Within r²SCAN, Sb substituting for Si at the Σ5 (310)[001] symmetric tilt grain boundary in fluorite NiSi2 (one solute atom per 0.92 nm²) (remark: not checked against measurements) is found to have a segregation energy from a substitutional site in bulk NiSi2 (negative if bound) (most stable site) of -1.26 eV.